First-principles data

According to r2SCAN, diffusion of the Sc self-interstitial along the Σ5 (210)[001] symmetric tilt grain boundary in L12 Al3Sc (remark: not checked against measurements; the defect's lowest form includes an antisite, and might come apart) has an E_segr vs the same defect in bulk Al3Sc (<0 = bound) of -3.60 eV.